According to LAK on r2SCAN geometries, rutile GeO2 (P42/mnm) doped with Ti on 6.25% of the Ge sites (2.2×10²¹ cm⁻³) (neutral dopants arranged periodically, fixed undoped r2SCAN cell, without spin-orbit interaction) (remark: not checked against measurements) has an EV(doped) − EV(undoped) with the host cores aligned of -0.006 eV, an unfolded spectral weight of the valence band maximum of 100 %, a projection of the VBM state onto Ti of 0.1 %, a CBM energy of the doped crystal relative to the pristine CBM, after alignment at the host cores of 0.285 eV, a fraction of spectral weight preserved at the conduction band edge of 90 % and a Ti character at the bottom of the conduction band of 1.9 %.
According to RPBE//r2SCAN+rVV10, the reaction N2H4 → NHNH2* + H* (dissociative adsorption) on clean titanium (0001) surface (1.19 nm² surface cell) (remark: not checked against measurements; its electronic state is in doubt; r2SCAN+rVV10's magnetism here may be an artefact) has an overall reaction energy, from the separated reactants to the product of -2.79 eV.